DFT results

* CH2NH* dissociation to CH2* + NH* over the Ru/Si-terminated CsCl-type RuSi(110) slab: harmonic transition-state theory on optB88-vdW//rev-vdW-DF2 (remark: the same calculation in rev-vdW-DF2 missed its lab check on barriers) 200 °C forward rate constant, log10(k/s⁻¹) -0.9, 300 °C forward rate constant, log10(k/s⁻¹) 1.7, 400 °C forward rate constant, log10(k/s⁻¹) 3.5, log10 of the site-normalized backward rate constant in s⁻¹ at unit coverages, 300 °C 0.9, log10 of the reaction probability per incident gas molecule at 300 °C -6.5
* elementary step BNB* + * → BN* + B* on Ir(111): harmonic transition-state theory on RPBE//rev-vdW-DF2 200 °C forward rate constant, log10(k/s⁻¹) -4.5, 300 °C forward rate constant, log10(k/s⁻¹) -1.5, 400 °C forward rate constant, log10(k/s⁻¹) 0.7, log10 of the site-normalized backward rate constant in s⁻¹ at unit coverages, 300 °C 7.6
* dissociation step *CHOH → *CH + *OH on the (110) facet of CoAl terminated by both Al and Co: harmonic transition-state theory on RPBE//rev-vdW-DF2 200 °C forward rate constant, log10(k/s⁻¹) 12.9, 300 °C forward rate constant, log10(k/s⁻¹) 13.0, 400 °C forward rate constant, log10(k/s⁻¹) 13.0, log10 of the site-normalized backward rate constant in s⁻¹ at unit coverages, 300 °C 3.5
* decomposition of CH2OH* to CHOH* and H* on the Sc/Si-terminated (010) surface of ScSi indexed with c < a < b: harmonic transition-state theory on rev-vdW-DF2 (remark: this method missed its lab check on barriers) 200 °C forward rate constant, log10(k/s⁻¹) -3.6, 300 °C forward rate constant, log10(k/s⁻¹) -0.8, 400 °C forward rate constant, log10(k/s⁻¹) 1.2, log10 of the site-normalized backward rate constant in s⁻¹ at unit coverages, 300 °C 4.7
* SiH4(ads) → SiH3(ads) + H(ads) on Si-terminated Mo5Si3(110): harmonic transition-state theory on optB88-vdW//rev-vdW-DF2 (remark: the same calculation in rev-vdW-DF2 missed its lab check on barriers; it probably has a faster way to split; only an estimate, as no saddle converged) 200 °C forward rate constant, log10(k/s⁻¹) 11.4, 300 °C forward rate constant, log10(k/s⁻¹) 11.7, 400 °C forward rate constant, log10(k/s⁻¹) 11.9, log10 of the site-normalized backward rate constant in s⁻¹ at unit coverages, 300 °C 5.0, log10 of the reaction probability per incident gas molecule at 300 °C 0.0
* surface reaction cyclo[CH(SiI)CHCHCHCH](ads) → Cp(ads) + SiI(ads) on Si-terminated TiSi(210) (b < c < a setting): harmonic transition-state theory on r²SCAN+rVV10//rev-vdW-DF2 (remark: the same calculation in rev-vdW-DF2 missed its lab check on barriers; the saddle has no imaginary mode on a rigid slab; the saddle is mainly another motion than the bond's breaking) 200 °C forward rate constant, log10(k/s⁻¹) 7.0, 300 °C forward rate constant, log10(k/s⁻¹) 7.9, 400 °C forward rate constant, log10(k/s⁻¹) 8.5, log10 of the site-normalized backward rate constant in s⁻¹ at unit coverages, 300 °C 7.1
* AlH3Br(ads) → AlH2Br(ads) + H(ads) on Al-terminated Al3Ti(110): harmonic transition-state theory on optB88-vdW//rev-vdW-DF2 (remark: the same calculation in rev-vdW-DF2 missed its lab check on barriers) 200 °C forward rate constant, log10(k/s⁻¹) 12.5, 300 °C forward rate constant, log10(k/s⁻¹) 12.7, 400 °C forward rate constant, log10(k/s⁻¹) 12.8, log10 of the site-normalized backward rate constant in s⁻¹ at unit coverages, 300 °C 12.0
* carbon-depositing step COH* → OH* + C* on silicon-terminated NiSi2(111): harmonic transition-state theory on optB88-vdW//rev-vdW-DF2 (remark: the same calculation in rev-vdW-DF2 missed its lab check on barriers) 200 °C forward rate constant, log10(k/s⁻¹) 6.7, 300 °C forward rate constant, log10(k/s⁻¹) 7.8, 400 °C forward rate constant, log10(k/s⁻¹) 8.5, log10 of the site-normalized backward rate constant in s⁻¹ at unit coverages, 300 °C -1.3
* the reaction MoI* + H* → Mo* + HI* on Si-terminated Mo3Si(110): harmonic transition-state theory on RPBE//rev-vdW-DF2 (remark: probably too high; no saddle, and the path may rise further) log10(kf/s⁻¹) at 200 °C, per site at unit coverages -5.0, log10(kf/s⁻¹) at 300 °C, per site at unit coverages -1.6, log10(kf/s⁻¹) at 400 °C, per site at unit coverages 0.8, log10 of the site-normalized backward rate constant in s⁻¹ at unit coverages, 300 °C 13.1
* surface reaction SiH3Cl* → SiH3* + Cl* on the Ni-terminated δ-Ni2Si(100) surface (axes b < a < c): harmonic transition-state theory on optB88-vdW//rev-vdW-DF2 (remark: the same calculation in rev-vdW-DF2 missed its lab check on barriers; the barrier may be too low, as DFT didn't follow the whole path; it probably has a faster way to split) 200 °C forward rate constant, log10(k/s⁻¹) 6.1, 300 °C forward rate constant, log10(k/s⁻¹) 7.3, 400 °C forward rate constant, log10(k/s⁻¹) 8.1, log10 of the site-normalized backward rate constant in s⁻¹ at unit coverages, 300 °C 3.5, log10 of the reaction probability per incident gas molecule at 300 °C 0.0
* the reaction Ti(CH3CH(CH2)O)(CH3CH(CH3)O)* → Ti(CH3CH(CH3)O)* + CH3CH(CH2)O* on Si/Ti-terminated C54-TiSi2(131) (axes a < b < c): harmonic transition-state theory on optB88-vdW//rev-vdW-DF2 (remark: the same calculation in rev-vdW-DF2 missed its lab check on barriers; the barrier may be too low, as DFT didn't follow the whole path) 200 °C forward rate constant, log10(k/s⁻¹) -3.9, 300 °C forward rate constant, log10(k/s⁻¹) -1.0, 400 °C forward rate constant, log10(k/s⁻¹) 1.1, log10 of the site-normalized backward rate constant in s⁻¹ at unit coverages, 300 °C 7.1
* Zn(C2H5)2(ads) → Zn(C2H5)(ads) + C2H5(ads) on F-covered Mo(110), initial F coverage 10.7 atoms nm⁻², supercell area of 1.12 nm²: harmonic transition-state theory on optB88-vdW//rev-vdW-DF2 (remark: the same calculation in rev-vdW-DF2 missed its lab check on clean surfaces' barriers; the layer rearranges into a higher form than its reference, and a lower one may exist; an adsorbed state may be short-lived; the layer has a lower arrangement that the search missed; no saddle, as the path falls straight to the products; may be too fast, as any rise to the separated fragments isn't counted) 200 °C forward rate constant, log10(k/s⁻¹) 11.2, 300 °C forward rate constant, log10(k/s⁻¹) 11.4, 400 °C forward rate constant, log10(k/s⁻¹) 11.6
* elementary step CHCHCHCHCH* + * → CHCHCHCHC* + H* on Co(0001): harmonic transition-state theory on rev-vdW-DF2 (remark: this method missed its lab check on barriers) 200 °C forward rate constant, log10(k/s⁻¹) 10.5, 300 °C forward rate constant, log10(k/s⁻¹) 11.0, 400 °C forward rate constant, log10(k/s⁻¹) 11.4, log10 of the site-normalized backward rate constant in s⁻¹ at unit coverages, 300 °C 8.9
* CH3C* → CH2C* + H* on the Al-terminated θ-CuAl2(001) surface: harmonic transition-state theory on optB88-vdW//rev-vdW-DF2 (remark: the same calculation in rev-vdW-DF2 missed its lab check on barriers; the surface itself rearranges) 200 °C forward rate constant, log10(k/s⁻¹) 0.8, 300 °C forward rate constant, log10(k/s⁻¹) 2.9, 400 °C forward rate constant, log10(k/s⁻¹) 4.4, log10 of the site-normalized backward rate constant in s⁻¹ at unit coverages, 300 °C 7.7
* protonation of adsorbed acac by NH3* to form Hacac* and NH2* on Pt(111), Hacac: acetylacetone (enol), acac: acetylacetonate: harmonic transition-state theory on RPBE//rev-vdW-DF2 (remark: the barrier may be too low, as DFT didn't follow the whole path) log10(kf/s⁻¹) at 200 °C, per site at unit coverages 1.0, log10(kf/s⁻¹) at 300 °C, per site at unit coverages 3.0, log10(kf/s⁻¹) at 400 °C, per site at unit coverages 4.3, log10 of the site-normalized backward rate constant in s⁻¹ at unit coverages, 300 °C 8.3
* reaction NH3* + I* → NH2* + HI* on the Al/Rh-terminated RhAl(110) surface: harmonic transition-state theory on rev-vdW-DF2 (remark: this method missed its lab check on barriers) log10(kf/s⁻¹) at 200 °C, per site at unit coverages -5.4, log10(kf/s⁻¹) at 300 °C, per site at unit coverages -2.4, log10(kf/s⁻¹) at 400 °C, per site at unit coverages -0.3, log10 of the site-normalized backward rate constant in s⁻¹ at unit coverages, 300 °C 11.9